compound; symmetry; system; functional; result; observed
trigonal Cd7 Sm2; P-3m1; -; r2SCAN; "ρ_calc 8.61 g/cm³; decomposition energy ΔE_d (compound minus competing phases) 57 meV/atom; electronic density of states at the Fermi level N(E_F) 0.31 per eV per atom"; -
tetragonal Ag1 Mg2 Zr2; I4/mmm; -; r2SCAN; "ρ_calc 5.34 g/cm³; decomposition energy ΔE_d (compound minus competing phases) 1 meV/atom; atomization energy per atom 3.63 eV per atom; electronic density of states at the Fermi level N(E_F) 0.63 per eV per atom"; -
orthorhombic Cr1 Cu1 S4 Zr1; Imma; -; r2SCAN; "ρ_calc 4.22 g/cm³; decomposition energy ΔE_d (compound minus competing phases) -25 meV/atom; atomization energy per atom 4.80 eV per atom"; -
rhombohedral B1 Se1; R-3m; -; r2SCAN; "ρ_calc 4.35 g/cm³; decomposition energy ΔE_d (compound minus competing phases) 16 meV/atom; atomization energy per atom 4.58 eV per atom"; -
PbZr3O7; P21/m; -; r2SCAN; "ρ_calc 6.03 g/cm³; decomposition energy ΔE_d (compound minus competing phases) 58 meV/atom; atomization energy per atom 6.85 eV per atom"; -
orthorhombic Ca3 Ga4 Mg4; Immm; -; r2SCAN; "ρ_calc 3.19 g/cm³; decomposition energy ΔE_d (compound minus competing phases) 16 meV/atom; atomization energy per atom 2.59 eV per atom; electronic density of states at the Fermi level N(E_F) 0.55 per eV per atom"; -
orthorhombic Er1 P1 Pd1; Pnma; -; r2SCAN; "ρ_calc 9.67 g/cm³; decomposition energy ΔE_d (compound minus competing phases) -16 meV/atom; electronic density of states at the Fermi level N(E_F) 0.02 per eV per atom"; -
URu2Zn; P4/mmm; -; PBEsol; "ρ_calc 13.63 g/cm³; decomposition energy ΔE_d (compound minus competing phases) -95 meV/atom; electronic density of states at the Fermi level N(E_F) 0.57 per eV per atom"; -
orthorhombic K2 Se2 Zn1; Ibam; -; r2SCAN+rVV10; "ρ_calc 3.49 g/cm³; decomposition energy ΔE_d (compound minus competing phases) -46 meV/atom; atomization energy per atom 3.01 eV per atom"; -
tetragonal Cu1 La2 Pt3 Si4; P-4m2; -; r2SCAN; "ρ_calc 9.55 g/cm³; decomposition energy ΔE_d (compound minus competing phases) -16 meV/atom; atomization energy per atom 5.81 eV per atom; electronic density of states at the Fermi level N(E_F) 0.40 per eV per atom"; -
tetragonal Hf3 O8 Sn1; I-42m; -; r2SCAN; "ρ_calc 9.65 g/cm³; decomposition energy ΔE_d (compound minus competing phases) 68 meV/atom; atomization energy per atom 7.01 eV per atom"; -
Ni4In; I4/m; -; r2SCAN; "ρ_calc 9.47 g/cm³; decomposition energy ΔE_d (compound minus competing phases) 86 meV/atom; atomization energy per atom 4.21 eV per atom; electronic density of states at the Fermi level N(E_F) 1.00 per eV per atom"; -
CeRu2B2; Fddd; -; r2SCAN; "ρ_calc 8.23 g/cm³; decomposition energy ΔE_d (compound minus competing phases) -27 meV/atom; atomization energy per atom 6.39 eV per atom; electronic density of states at the Fermi level N(E_F) 0.83 per eV per atom"; -
tetragonal K1 La1 S4; P4/nbm; -; r2SCAN+rVV10; "ρ_calc 3.42 g/cm³; decomposition energy ΔE_d (compound minus competing phases) 17 meV/atom; atomization energy per atom 4.38 eV per atom"; -
tetragonal As2 O1 Sr4; I4/mmm; -; r2SCAN+rVV10; "ρ_calc 4.52 g/cm³; decomposition energy ΔE_d (compound minus competing phases) -43 meV/atom; atomization energy per atom 4.27 eV per atom"; -
orthorhombic Al1 Pr2 Te1; Cmcm; -; r2SCAN; "ρ_calc 5.85 g/cm³; decomposition energy ΔE_d (compound minus competing phases) 12 meV/atom; electronic density of states at the Fermi level N(E_F) 0.56 per eV per atom"; -
monoclinic N4 Sc1 Ti5; C2/m; -; r2SCAN; "ρ_calc 4.85 g/cm³; decomposition energy ΔE_d (compound minus competing phases) 67 meV/atom; atomization energy per atom 6.30 eV per atom; electronic density of states at the Fermi level N(E_F) 0.40 per eV per atom"; -
orthorhombic Cu2 Sn1 Te3; Imm2; -; r2SCAN; "ρ_calc 6.01 g/cm³; decomposition energy ΔE_d (compound minus competing phases) 14 meV/atom; electronic density of states at the Fermi level N(E_F) 0.08 per eV per atom"; Cu2 Sn1 Te3 (cubic, F-43m): density = 6.28 g/cm³ (calculated from X-ray cell)
tetragonal Ca3 Ga2 N4; I4_1/acd; -; r2SCAN; "ρ_calc 4.23 g/cm³; decomposition energy ΔE_d (compound minus competing phases) 16 meV/atom; atomization energy per atom 4.36 eV per atom"; Ca3 Ga2 N4 (β, tetragonal): density = 4.195 g/cm³ (X-ray density)
tetragonal O1 V54; P4/mmm; spin-restricted; r2SCAN; "ρ_calc 6.37 g/cm³; atomization energy per atom 4.73 eV per atom; electronic density of states at the Fermi level N(E_F) 1.508 per eV per atom"; -
triclinic La7 Nb24 O72 Pt1; P1; -; r2SCAN; "ρ_calc 5.17 g/cm³; decomposition energy ΔE_d (compound minus competing phases) 40 meV/atom; atomization energy per atom 6.78 eV per atom"; -
Ba2BiNbO6; R-3; -; r2SCAN; "ρ_calc 7.07 g/cm³; atomization energy per atom 5.66 eV per atom"; -
rhombohedral Bi1 Tb1 Te3; R3m; -; r2SCAN+D4; "ρ_calc 7.13 g/cm³; decomposition energy ΔE_d (compound minus competing phases) 26 meV/atom"; -
hexagonal Na1 Nb1 Se2; P6_3/mmc; -; r2SCAN+rVV10; "ρ_calc 5.64 g/cm³; decomposition energy ΔE_d (compound minus competing phases) -41 meV/atom; atomization energy per atom 4.53 eV per atom"; -
monoclinic Al1 Fe1 O5 P1; P2_1/c; -; r2SCAN+U; "ρ_calc 3.14 g/cm³; decomposition energy ΔE_d (compound minus competing phases) -4 meV/atom"; Al1 Fe1 O5 P1 (monoclinic): density = 3.14 g/cm³ (calculated from X-ray cell)
monoclinic Au1 Bi1 S2; P2_1/m; -; r2SCAN+rVV10; "ρ_calc 6.91 g/cm³; decomposition energy ΔE_d (compound minus competing phases) 87 meV/atom; atomization energy per atom 3.35 eV per atom"; -
scheelite-type NaCeMo2O8; I-4; -; r2SCAN+U; "ρ_calc 4.93 g/cm³; decomposition energy ΔE_d (compound minus competing phases) -27 meV/atom"; -
monoclinic Ga7 La24 O48 Ti1; Cm; -; r2SCANh; "ρ_calc 6.10 g/cm³; decomposition energy ΔE_d (compound minus competing phases) 17 meV/atom"; -
hexagonal Gd2 Ni3 Si1; P6_3/mmc; -; r2SCAN; "ρ_calc 9.18 g/cm³; decomposition energy ΔE_d (compound minus competing phases) 24 meV/atom; atomization energy per atom 4.97 eV per atom; electronic density of states at the Fermi level N(E_F) 0.54 per eV per atom"; -
gamma-TiCu; -; -; r2SCAN; "ρ_calc 6.56 g/cm³; atomization energy per atom 4.43 eV per atom; electronic density of states at the Fermi level N(E_F) 0.584 per eV per atom"; TiCu (amorphous): density = 6.25 g/cm³
BaTe2O6; Cmcm; -; r2SCAN; "ρ_calc 6.12 g/cm³; decomposition energy ΔE_d (compound minus competing phases) -21 meV/atom; atomization energy per atom 4.30 eV per atom"; -
monoclinic Ge1 Ir2 Tb2; C2/c; -; r2SCAN; "ρ_calc 12.81 g/cm³; decomposition energy ΔE_d (compound minus competing phases) 2 meV/atom; electronic density of states at the Fermi level N(E_F) 0.61 per eV per atom"; -